First-principles data

formula; space group; system; method; remark; substitution energy [eV]
MoReS3Te; Pm; point defect Bi_Mo (3-fold site), 1 in every 4 substituted; vdW-DF-C09; doubtful: it includes the strain energy of another functional's geometry; 4.04
intermetallic La2Rh3CuAl4; P-4m2; point defect Mn_Rh (4-fold site), 1 in every 12 substituted; r2SCAN; -; 1.71
cesium lithium rhodium chloride (Cs2LiRhCl6); P-3m1; point defect Br_Cl, 1 in every 18 substituted; MACE-MPA-0+D3(BJ) (machine-learned potential); -; 0.34
Gd2Mo3O12; P-421m; Ta substituting for Mo (site 1 of 2), 1 in 6; r2SCAN; -; 0.49